{"formula": "Bi1 Sb1 Te3", "sg": "No. 160", "xc": "LDA", "volume [Å³ per atom]": 32.2}
{"formula": "Mo3 S4 Se4 Ta1", "sg": "No. 156", "xc": "PBE", "remark": "doubtful: it includes the strain energy of another functional's geometry", "energy of formation [eV per atom]": -0.79}
{"formula": "Hf1 N4 Ti2 Zr1", "sg": "No. 47", "case": "-0.8% biaxial strain in the (010) plane", "xc": "PBE", "density of states within about 0.2 eV of the Fermi level [states/eV per atom]": 0.408, "energy relative to the unstrained cell [meV/atom]": 2.914, "mean in-plane stress, positive in tension [GPa]": -5.303}
{"formula": "Ag1 Cu1 S3 Zr1", "sg": "No. 63", "xc": "PBE", "volume [Å³ per atom]": 18.8}
{"formula": "C3 Ge2 Pb1 Si4", "sg": "No. 156", "xc": "MACE-MPA-0 (machine-learned potential)", "elastic constant C44 [GPa]": 11.69, "Poisson's ratio (Hill average)": 0.315}
{"formula": "calcium disilicide (CaSi2)", "sg": "No. 212", "xc": "PET-OMat-S (machine-learned potential)", "shear modulus (Hill average) [GPa]": 14.93, "Young's modulus (Hill average) [GPa]": 41.64, "elastic constant C11 [GPa]": 72.79, "elastic constant C12 [GPa]": 62.71, "elastic constant C44 [GPa]": 29.65, "Poisson's ratio (Hill average)": 0.395}
{"formula": "Ga2 In1 O6 Sc1", "sg": "No. 164", "case": "-3% biaxial strain in the (10-10) plane", "xc": "PBEsol", "energy relative to the unstrained cell [meV/atom]": 18.77, "mean in-plane stress, positive in tension [GPa]": -8.784}
{"formula": "Ni1 Si4 Ti1", "sg": "No. 166", "xc": "PBE", "density of states within about 0.2 eV of the Fermi level [states/eV per atom]": 0.342}
{"formula": "delta-HAlO2", "sg": "No. 31", "xc": "PBE", "remark": "doubtful", "hole mass (harmonic mean over directions) [m_e]": 1.162}
{"formula": "B1 N2 Sc1", "sg": "No. 8", "case": "+1.6% biaxial strain in the (100) plane", "xc": "MACE-MPA-0 (machine-learned potential)", "volume [Å³ per atom]": 9.9}
{"formula": "Hf2SnS3Se3", "case": "sheet, -1.5% biaxial strain in its plane", "xc": "HSE06@PBE", "electron affinity [eV]": 5.08}
{"formula": "S1 Te1 Zn2", "sg": "No. 156", "xc": "PET-MAD-S 1.6 (machine-learned potential)", "volume [Å³ per atom]": 23.9}
{"formula": "Pt1 Se4 Zr1", "sg": "No. 11", "xc": "HSE06", "calculated band gap [eV]": 1.01}
{"formula": "mercury indium sulfide (HgIn2S4)", "sg": "No. 82", "xc": "AM05", "remark": "doubtful: it includes the strain energy of another functional's geometry", "energy of formation [eV per atom]": -0.42}
{"formula": "Ga5 In1 N6", "sg": "No. 8", "case": "+3% uniaxial strain along [001]", "xc": "r²SCAN", "mean electron mass [electron masses]": 0.14}
{"formula": "Br2 P1 Pb2 Rb1", "sg": "No. 187", "case": "+1% biaxial strain in the (0001) plane", "xc": "PET-MAD-S 1.6 (machine-learned potential)", "remark": "without LO-TO splitting", "top optical phonon [cm⁻¹]": 221}
{"formula": "In4 S1 Se2 Te1", "sg": "No. 42", "xc": "r²SCAN", "longest distance from In to its first shell of neighbours [Å]": 3.539}
{"formula": "Ge7 Si5", "sg": "No. 146", "xc": "r²SCAN", "hole mass (harmonic mean over directions) [m_e]": 0.165}
{"formula": "Al1 Au1 O2", "sg": "No. 156", "xc": "LAK", "mean Fermi velocity [10⁵ m/s]": 1.473}
{"formula": "C1 Li4 O6 Ti1", "sg": "No. 5", "case": "-3% biaxial strain in the (001) plane, other dimensions held", "xc": "r²SCAN", "remark": "doubtful", "mean electron mass [electron masses]": 6.68}
{"formula": "Mg1 O2 Zn1", "sg": "No. 160", "case": "+2.4% uniaxial strain along [11-20]", "xc": "PBE", "static permittivity": 8.0}
{"formula": "C1 Li1 N1 O1", "sg": "No. 160", "xc": "HSE06@PBE", "calculated smallest direct gap [eV]": 6.387}
{"formula": "Mo1 S3 Se1 V1", "sg": "No. 156", "xc": "PBE+D3(BJ)", "energy of formation [eV per atom]": -0.93}
{"formula": "Nb1 Sb1 Se2 Te2", "sg": "No. 187", "case": "on the lattice of AsNbSe2Te2", "xc": "PBE+D3(BJ)", "mean distance to the nearest neighbour [Å]": 2.819, "mean distance from the Sb site to its 6 nearest neighbours [Å]": 3.041}